Computed values

HSE06 run on rhombohedral NaPb₂PuO₆ [R3, #146] finished: computed energy band gap = 2.42 eV
r2SCAN run on Ti2TaBi [P4/mmm] finished: bulk modulus = 131 GPa